## amorphous oxide of In and Zn in the atomic ratio 1:1, Zn atom (neighbours O at 1.97, 1.99, 2.17 and 2.24 Å; H at 1.68 Å; nearest metal Zn at 2.83 Å; 1.68 Å from the defect) at interstitial H (charge -1; as H on metal; nearest metals Zn at 1.7 Å, In at 1.8 Å, Zn at 2.7 Å, Zn at 2.8 Å and Zn at 2.8 Å)
DFT-r2SCAN results
remark: such values missed their lab check; a learned potential made the glass; usually not the lowest form at this charge
⁶⁷Zn NMR quadrupolar coupling parameter C_Q: -21.1 MHz
EFG tensor asymmetry: 0.78

## oxygen vacancy with incorporated sulfur near the interface between amorphous HfO₂ and the amorphous InGaZn₄O₇ beneath it, d_int = 0.2 Å (in a-HfO₂, from interface #1)
DFT-HSE06 results
remark: one site in one model; the defect moves or rebonds away from this site; a lower structure may be missing; includes a wider rearrangement of the stack; not checked against measurements
S binding energy at fixed charge state q = +2 (free-atom reference, positive = bound): 0.80 eV
binding energy of S relative to a free S atom (positive if bound), Fermi level at the VBM of amorphous InGaZn₄O₇: 5.77 eV
binding energy of S relative to a free S atom (positive if bound), Fermi level at midgap of amorphous InGaZn₄O₇: 3.30 eV

## interstitial H in amorphous In-Ga-Zn-O with an In:Ga:Zn atomic ratio of 2:1:1, N = 171 atoms, sample 4
HSE06 (relaxed in HSE06) + transition-state theory with r²SCAN prefactors results
remark: a learned potential made the glass; the activation energy is too high, to judge by measurements
Ea from an Arrhenius fit of the defect diffusivity over 100–400 °C, charge state +1: 0.98 eV
log10 of the Arrhenius prefactor of the diffusivity in cm²/s for charge +1 between 100 and 400 °C: -3.0

## In₂O₃ (amorphous), O atom (neighbours In at 2.20 Å (which has 5 O), In at 2.21 Å (4 O), In at 2.24 Å (5 O), In at 2.27 Å (5 O); 2.66 Å from the defect) at an O vacancy (charge +1; the missing O was bonded to 4 In; nearest metals In at 2.0 Å, In at 2.3 Å, In at 2.4 Å, In at 2.8 Å and In at 4.0 Å)
LAK on r²SCAN geometries results
remark: not checked against measurements; a learned potential made the glass; it may ionize in a larger cell; this form is never the stable one in HSE06
contact hyperfine parameter for O-17: -74.4 MHz
¹⁷O HFC tensor principal value of least magnitude: -64.9 MHz
¹⁷O HFC tensor principal value of intermediate magnitude: -65.3 MHz
largest-magnitude principal component of the oxygen-17 hyperfine interaction: -93.0 MHz

## Mo₃Al (Pm3̄n, no. 223), random distribution of molybdenum vacancies, mean over directions with stationary atoms, defect-to-lattice-site ratio 12.0:100, or 16% of the molybdenum positions
PBEsol + Kubo-Greenwood results
remark: not checked against measurements
electrical resistivity in the T → 0 limit: 155 uOhm cm
residual resistivity per unit defect concentration: 13 μΩ cm per % of sites

## ZrB₂ (P6/mmm, no. 191), AlB₂-type phase, under pure shear stress on (112̄2) along [1̄1̄23]
DFT-r2SCAN results
relative volume change at 42% shear strain: 10.2 %

## C-doped antipolar orthorhombic Pbca ZrO₂ with 6.25% of the cation sites occupied by C, zero pressure, one Zr₃₀C₂O₆₄ SQS
r²SCAN+rVV10 results
average Bader charge of C: 2.36 e
average Bader charge of Zr: 2.69 e
average Bader charge of O: -1.33 e

## NaAu2 (Fd-3m), r2SCAN structure
DFT-HSE06 results
mean Fermi velocity vF: 11.5 ×10⁵ m/s

## bare TiN(100), surface Ti atom (bonded to 5 N, and to N of the adsorbate; 0.1 Å below the adsorbate-free surface's top heavy atom; one of 2 alike) beside the adsorbed product of the step Hf(NMe2)4 → Hf(NMe2)3* + NMe2*, coverage 0.86 per nm²
PBEsol ΔSCF on r²SCAN+rVV10 geometries results
remark: its lab check passed, but had no case like this; the program warned about the relaxation's electronic state; its calibration, in a metal, may not carry over; the product may have lower forms
Ti 2p3/2 binding energy (referenced to the Fermi level, calibrated to one measured line): 454.69 eV

## protonolysis reaction Zn(CH₃)₂(g) + HI(g) → Zn(CH₃)I(g) + CH₄(g)
transition-state theory with Eckart tunneling on CCSD(T)//ωB97X-D3(BJ) results
remark: the same calculation in ωB97M-V missed its lab check on rates; its basis overbinds saddles with such heavy atoms, so the barrier is probably too low
log10 k at 100 °C (high-pressure limit, k in cm³ molecule⁻¹ s⁻¹): -16.8
log10 k at 200 °C (high-pressure limit, k in cm³ molecule⁻¹ s⁻¹): -15.9
log10 k at 300 °C (high-pressure limit, k in cm³ molecule⁻¹ s⁻¹): -15.3
log10 k at 400 °C (high-pressure limit, k in cm³ molecule⁻¹ s⁻¹): -14.8

## SiH₃ adlayer on the Ru(0001) surface, simulation cell of 1.02 nm² in the surface plane
optB88-vdW//rev-vdW-DF2 results
adlayer formation energy per adsorbate at 1.0/nm², with gaseous SiH₄ and H₂ as reference states: -2.37 eV
adlayer formation energy per adsorbate at 5.9/nm², with gaseous SiH₄ and H₂ as reference states: -2.09 eV
adlayer formation energy per adsorbate at 6.9/nm², with gaseous SiH₄ and H₂ as reference states: -1.85 eV

## Ta solute atom at a CSL interface of Cu(111) and Ru(0001), one solute atom per 0.72 nm², with Ru strained -2.7% and -2.7% to fit a 13:12 surface-cell match at 16.1° rotation
DFT-r2SCAN results
remark: this method missed its lab check; an idealized interface, with no sites tried inside the Ru; the conductor would break within itself first
Rice-Wang change in work of separation per solute atom, solute on the Ru fracture surface (negative if embrittling): 0.71 eV
ΔW_sep (solute on the Ru fracture surface): 0.16 J/m2

## loss of one H atom from adsorbed CH₃NH₂ to the surface, forming CH₃NH* and H*, on Si-terminated NiSi₂(111)
optB88-vdW//rev-vdW-DF2 results
remark: the same calculation in rev-vdW-DF2 missed its lab check
activation energy (Ea) relative to the adsorbed reactant state: 0.93 eV
apparent activation barrier, referenced to the gas-phase reactant: -0.15 eV

## a-SiO₂ slab with a surface OH concentration of 4.1 per nm², reaction O-H* + SiHCl3 → O-SiCl3* + H2 (first ligand exchange), periodic cell with a 1.45 nm² cross section
HSE06-D3(BJ)//r²SCAN+rVV10 results
remark: r2SCAN+rVV10 missed its lab check on barriers; one patch of a glass that a learned potential made
activation energy Ea measured from the adsorbed state: 1.37 eV
ΔE‡ relative to separated reactants: 0.58 eV
transition-state energy relative to the adsorbed products: 1.71 eV
overall barrier Eb (biggest climb from any state to a downstream state, up to and including desorption): 1.37 eV

## gaseous WOCl4(AsH3), name: (arsine)tetrachlorooxotungsten
PBE0-D3(BJ)//ωB97X-D3(BJ) results
remark: not checked against measurements
vertical ionization energy: 10.12 eV
vertical electron affinity: 3.15 eV
electron affinity (adiabatic): 3.39 eV
E(neutral) − E(anion) at the anion's equilibrium geometry: 3.60 eV

## monoclinic (P21/c) ZrO2 with In on 3.12% of the cation sites and Ta on 3.12% of the cation sites, stress-free, one quasi-random Zr30InTaO64 cell
HSE06 on r²SCAN+rVV10 geometries results
remark: not checked against measurements
ΔE_HOMO relative to the polar Pca2_1 phase, aligned at the anions: 0.00 eV
ΔEC relative to the polar Pca21 phase (aligned at the anions): -0.13 eV